First-principles data

formula  space group  theory  result
triclinic C₃₂H₂₆N₂O₂S₄  P1̄  r2SCAN+rVV10  electrons per atom (filled shells, C 2p) 2.7; band centre from the valence band top (filled shells, C 2p) -5.57 eV; electrons per atom (filled shells, H 1s) 0.7; band centre from the valence band top (filled shells, H 1s) -6.00 eV; electrons per atom (filled shells, O 2p) 4.6; band centre from the valence band top (filled shells, O 2p) -4.65 eV
Sc12MgNi6  Im-3  r2SCAN  plasma frequency 1.53 eV; rms Fermi velocity 1.20 ×10⁵ m/s; resistivity times mean free path 27.8 ×10⁻¹⁶ Ω m²; spin polarisation of current -29 %
V2O3(SO4)2  P21/c  r2SCAN  gap slope with pressure 22.2 meV/GPa; calculated gap slope with log volume -0.96 eV; calculated least direct gap slope with log volume -0.99 eV; hydrostatic bulk modulus 43.1 GPa
Sr2ZnBiN  P4/mmm  r2SCAN  quadrupole coupling size (Zn) 42.4 MHz; highest NQR line (Zn) 12.7 MHz; field gradient Vzz (Bi) 8.52 ×10²¹ V/m²; field gradient's asymmetry (Bi) 0.00; quadrupole coupling size (Bi) 86.9 MHz; highest NQR line (Bi) 14.5 MHz